## CLu5Si3 [P6_3/mcm, no. 193], r2SCAN-optimized geometry
r²SCAN + Boltzmann transport with a constant mean free path results
remark: this method missed its lab check; a component's sign depends on the scattering that is assumed; so anisotropic that a polycrystal's value can lie far from the mean
weak-field ordinary Hall coefficient at 295 K with the magnetic field along the a axis: 11.3 ×10⁻¹⁰ m³/C
ordinary Hall coefficient R_0 in the low-field limit (T = 295 K, H ∥ c, negative for electrons): -4.17 ×10⁻¹⁰ m³/C
ordinary Hall coefficient R_0 in the weak-field limit at 295 K, averaged over directions (negative for electron-like carriers): 6.14 ×10⁻¹⁰ m³/C

## shandite-type Pd3S2Tl2, r2SCAN-optimized geometry
PBEsol + Boltzmann transport with a constant mean free path results
remark: the same calculation in r2SCAN missed its lab check; a component's sign depends on the scattering that is assumed
weak-field ordinary Hall coefficient at 295 K with the magnetic field along the a axis: -5.66 ×10⁻¹⁰ m³/C
ordinary Hall coefficient R_0 in the low-field limit (T = 295 K, H ∥ c, negative for electrons): 0.076 ×10⁻¹⁰ m³/C
ordinary Hall coefficient R_0 in the weak-field limit at 295 K, averaged over directions (negative for electron-like carriers): -3.75 ×10⁻¹⁰ m³/C

## B6Nb5 [Cmmm, no. 65], r²SCAN meta-GGA geometry, axes labelled b, c, a from longest to shortest
PBEsol + Boltzmann transport with a constant relaxation time results
remark: the same calculation in r2SCAN missed its lab check on Hall coefficients for a constant mean free path
weak-field ordinary Hall coefficient at 295 K with the magnetic field along the a axis: -5.88 ×10⁻¹⁰ m³/C
initial slope dρ_H/dB of the ordinary Hall resistivity for B ∥ b at 295 K (negative if electron-like): -2.49 ×10⁻¹⁰ m³/C
ordinary Hall coefficient R_0 in the low-field limit (T = 295 K, H ∥ c, negative for electrons): -1.09 ×10⁻¹⁰ m³/C
ordinary Hall coefficient R_0 in the weak-field limit at 295 K, averaged over directions (negative for electron-like carriers): -3.15 ×10⁻¹⁰ m³/C

## Zr5CuSb3 [P63/mcm], r2SCAN structure
HSE06 + Boltzmann transport with a constant relaxation time results
remark: the same calculation in r2SCAN missed its lab check on Hall coefficients for a constant mean free path; so anisotropic that a polycrystal's value can lie far from the mean
weak-field ordinary Hall coefficient at 295 K with the magnetic field along the a axis: 4.85 ×10⁻¹⁰ m³/C
ordinary Hall coefficient R_0 in the low-field limit (T = 295 K, H ∥ c, negative for electrons): -15.2 ×10⁻¹⁰ m³/C
ordinary Hall coefficient R_0 in the weak-field limit at 295 K, averaged over directions (negative for electron-like carriers): -1.82 ×10⁻¹⁰ m³/C